Calculated properties

compound & space group & case & theory & electron effective mass [m0] \\
\hline
Ag4SiGeS6 & Cm & at 4 GPa & TPSS & 0.25 \\